Simulation summary

crystal  symmetry  case  functional  remark  result
Al6FeCr4  Immm, no. 71  -  r2SCAN  not the ground state  calculated band gap 0.00 eV
AlAgZr  I4mm, no. 107  -  PBEsol  -  volume 17.8 Å³ per atom
ZrIn3  -  (100) film, about 11 Å thick, with Pb for the outermost In  HSE06  -  calculated band gap 0.00 eV
CaSrNI  R-3m, no. 166  -  HISS  doubtful  mean electron effective mass 0.48 electron masses
LiC2HO2  P-1, no. 2  N-for-C substitution (next to 1 H), 1/12 substitution  HSE06  doubtful  calculated widest gap near the Fermi level 2.254 eV
Cd3Hg2Se2Te3  Cm  -  r2SCAN  -  calculated widest gap near the Fermi level 0.303 eV; calculated gap between filled and empty levels 0.303 eV
Ga2SrSi2  P-3m1, no. 164  -  PBEsol  -  volume 22.2 Å³ per atom
PtRh3Mn  P21/m, no. 11  -  PET-OMat-S (machine-learned potential)  not the ground state  formation energy -0.13 eV per atom
CoPt5  Cmmm  (010) surface, 11.6 Å film  HSE03  -  net magnetic moment 0.57 μB per atom
Mo4Ta5Hf  P4/mmm, no. 123  -  PBEsol  -  formation energy -0.12 eV per atom
PtZrSe2Te2  P3m1, no. 156  neutral Zr-on-Pt antisite (next to 3 Se and 3 Te), 36-atom supercell  r2SCAN  -  density of states within about 0.4 eV of the Fermi level 0.326 states/eV per atom
PtHfGe  Pnma, no. 62  neutral Hf-on-Pt antisite, 24-atom simulation cell, with respect to the elemental phases  PET-MAD-S 1.6 (machine-learned potential)  -  formation energy 1.32 eV